DFT results

MACE-MPA-0 (machine-learned potential) predicts that Sn2LaNaO6 (No. 12) (remark: without LO-TO splitting) has a highest Γ-point phonon frequency of 695 cm-1.

DFT-r2SCAN gives TiO2 (No. 152) a lowest optical-branch frequency at the BZ center (negative for an imaginary mode) of 85.44 cm-1.

DFT-r2SCAN gives a sheet of LaYGeI2 (+1.5% biaxial strain in its plane) (remark: doubtful) a CBM depth below vacuum of 4.4 eV.

DFT-r2SCAN predicts that ordered Hf0.75Ti0.25N (No. 221) has a mean atomic volume of 11 Å^3/atom.

revPBE predicts that a freestanding sheet of ordered AlSe0.5S0.5 (in-plane strain: +3%, biaxial) (remark: doubtful) has a valence band maximum below the vacuum level of 5.8 eV.

DFT-PBE gives ordered In0.5Ga0.5N (No. 160) a mean atomic volume of 14 Å^3/atom.

DFT-PBE predicts that ScN (P63/mmc) (+1.5% biaxial strain in the (0001) plane, other dimensions held) has an electron effective mass m* of 0.38 m_0.

PBE+D3(BJ) predicts that PtTiSSe3 (No. 156) has a B0 of 50 GPa.